{"compound": "uncovered (0001) face of ruthenium", "system": "band of the Ru-C stretch of C bonded to O and Ru (one mode per cell) at the reacting site after the step CoCp(CO)2 → Co(C5H5)(CO)* + CO*, 1.0 nm² supercell", "method": "PBEsol", "remark": "such values missed their lab check in r2SCAN+rVV10; the product may have lower forms", "harmonic wavenumber [cm-1]": 503}
{"compound": "fluorinated monoclinic HfO2(-111) with a surface F density of 18.3 × 10¹⁴ cm⁻²", "system": "Cl atom (bonded to Ta; Cl-Ta 2.26 Å; one of 2 alike) of intact adsorbed TaCl5, areal coverage of 0.76 per square nanometer", "method": "r2SCAN ΔSCF on r2SCAN+rVV10 geometries", "remark": "not checked against measurements; the surface is metastable, as it has a lower form; partly dissociated, with a bond stretched by over 18%; a bond of the surface opens", "core-level Cl 2p3/2 binding-energy shift (relative to Cl bonded to Ta in gaseous TaCl5, a mean over 5 such atoms) [eV]": 0.51, "initial-state part of the Cl 2p3/2 shift (relative to Cl bonded to Ta in gaseous TaCl5, a mean over 5 such atoms) [eV]": 1.33, "final-state (screening) part of the Cl 2p3/2 shift (relative to Cl bonded to Ta in gaseous TaCl5, a mean over 5 such atoms) [eV]": -0.82}